At the rev-vdW-DF2 level, atomic I on Si-terminated NiSi2(111) with 6.1 I per nm² preadsorbed (1.15 nm² cell) shows a shortest I-Si distance (adsorbate I, surface Si) of 2.47 Å.